Simulation summary

AM05 gives a neutral Rh-on-Co antisite in SrRhCoSi2 in I-4m2 (25-atom cell) an average DOS within approximately ±0.4 eV of the Fermi level of 0.441 states/eV per atom.
GGA-PBEsol gives substitutional Li on the Mg site (Li(Mg)) in GaAgPtMg in F-43m (1 of 8 replaced) an average DOS within approximately ±0.4 eV of the Fermi level of 0.316 states/eV per atom.
r²SCAN gives substitutional In on the Sn site (In(Sn)) (next to 1 Bi and 5 Sb) in BiSn5Sb4 in Fmmm (1 of 15 replaced) an average DOS within approximately ±0.4 eV of the Fermi level of 0.474 states/eV per atom.
MS-B86bl predicts that a neutral Fe vacancy in BaFeRhAs2 in I-4m2 (25-atom cell) has an average DOS within approximately ±0.4 eV of the Fermi level of 0.540 states/eV per atom.
MS-B86bl predicts that a neutral missing Te atom (v(Te)) (site 7 of 8) in Pd2PtHfTe8 in P3m1 (periodic cell with 36 atoms) has an average DOS within approximately ±0.4 eV of the Fermi level of 0.447 states/eV per atom.
r²SCAN+D3(BJ) predicts that a neutral Te vacancy (site 2 of 3) in ZrTaSeTe3 in P3m1 (24-atom cell) has an average DOS within approximately ±0.4 eV of the Fermi level of 0.562 states/eV per atom.
MS0 gives FeCa6N5 in P6_3/mcm (remark: doubtful: the cells may differ in a second way, such as a distortion that only some of them made, so their differences needn't come from the stated change) an average DOS within approximately ±0.4 eV of the Fermi level of 0.195 states/eV per atom.
optB88-vdW predicts that substitutional Sb on the Se site (Sb(Se)) (site 2 of 4) in ordered TaW0.5Mo0.5Se4 in P-6m2 (1 of 32 replaced) has an average DOS within approximately ±0.4 eV of the Fermi level of 0.476 states/eV per atom.
SOGGA predicts that a neutral N self-interstitial (N(i)) in ZrHf4C4N in R3m (periodic cell with 40 atoms) has an average DOS within approximately ±0.4 eV of the Fermi level of 0.155 states/eV per atom.
GGA-PBEsol predicts that a neutral Ge-on-Sn antisite (site 1 of 4) in Sn4Ge11Si in P3m1 (48-atom cell) has an average DOS within approximately ±0.4 eV of the Fermi level of 0.167 states/eV per atom.
r²SCAN+D3(BJ) gives a neutral missing S atom (v(S)) (site 8 of 10) in NbSn3TiS10 in P3m1 (periodic cell with 45 atoms) an average DOS within approximately ±0.4 eV of the Fermi level of 0.293 states/eV per atom.
GGA-PBEsol gives substitutional Ta on the Hf site (Ta(Hf)) in Pd4Pt3Hf in C2/m (1 of 4 replaced) (remark: doubtful: it relaxed to a cell whose proportions differ from the given one's by over 8%) an average DOS within approximately ±0.4 eV of the Fermi level of 0.820 states/eV per atom.
HSE06 gives Rh6HfSb in P4/mmm an average DOS within approximately ±0.4 eV of the Fermi level of 0.446 states/eV per atom.
HSE06 gives Se substituting for Te (site 2 of 3) in Sc5Te8 in C2/m (1 in 16) an average DOS within approximately ±0.4 eV of the Fermi level of 0.247 states/eV per atom.
r²SCAN predicts that a neutral missing Ti atom (v(Ti)) in Al6MoTi in P4/mmm (periodic cell with 32 atoms) has an average DOS within approximately ±0.4 eV of the Fermi level of 0.340 states/eV per atom.
LDA predicts that L10 CuAu has an average DOS within approximately ±0.4 eV of the Fermi level of 0.281 states/eV per atom.
HISS predicts that GaAg6Au5 in Immm has an average DOS within approximately ±0.4 eV of the Fermi level of 0.215 states/eV per atom.
rMS-RPBEl gives substitutional Au on the Pd site (Au(Pd)) in Ni6Pd in I4/mmm (1 of 5 replaced) an average DOS within approximately ±0.4 eV of the Fermi level of 1.174 states/eV per atom, a spin polarisation of the electronic states near the Fermi level of -69.89 %, a net spin magnetic moment per cell of 22.61 μ_B and a maximum spin magnetic moment on a single atom of 0.779 μ_B.
r²SCAN+rVV10 gives a neutral Ge-on-Al antisite (Ge(Al)) in AlYGe in I4/mmm (periodic cell with 30 atoms) an average DOS within approximately ±0.4 eV of the Fermi level of 0.386 states/eV per atom.
r²SCAN gives substitutional Pt on the Pd site (Pt(Pd)) in L12 Pd3V (1 of 24 replaced) (remark: doubtful: the cells may be in different spin or electronic states, so their differences needn't come from the stated change) an average DOS within approximately ±0.4 eV of the Fermi level of 0.945 states/eV per atom, a spin polarisation of the electronic states near the Fermi level of 53.47 % and a maximum spin magnetic moment on a single atom of 1.702 μ_B.
HSE06 gives a neutral missing Pt atom (v(Pt)) (site 2 of 3) in Ga3Pt4ScLa2 in P-4m2 (periodic cell with 30 atoms) an average DOS within approximately ±0.4 eV of the Fermi level of 0.519 states/eV per atom.
HSE06 predicts that Cu2Si in P4/nmm has an average DOS within approximately ±0.4 eV of the Fermi level of 0.244 states/eV per atom.
r²SCAN gives a neutral Si self-interstitial (Si(i)) in Re7U4Si6 in Im-3m (periodic cell with 34 atoms) an average DOS within approximately ±0.4 eV of the Fermi level of 0.812 states/eV per atom.
optB88-vdW predicts that substitutional Zr on the Hf site (Zr(Hf)) in TaHfGe in I4/mmm (25% Zr-doped) has an average DOS within approximately ±0.4 eV of the Fermi level of 0.497 states/eV per atom.